DFT results

Na₄Si₅O₁₂ [Ima2, orthorhombic], gap: HSE06, wavelength: 250, thickness: 500
functional: r²SCAN+rVV10
calculated EP at the smallest direct gap: 0.14 eV

CaLuAgS₃ [C2/m, monoclinic], gap: HSE06, wavelength: 589, thickness: 500
functional: DFT-PBEsol
calculated EP at the smallest direct gap: 0.01 eV

Ba₃ReN₄F [I4/mcm, tetragonal]
functional: DFT (r2SCAN)
calculated EP at the smallest direct gap: 0.00 eV

Na3InSiS4 [P21]
functional: DFT (r2SCAN)
calculated EP at the smallest direct gap: 0.54 eV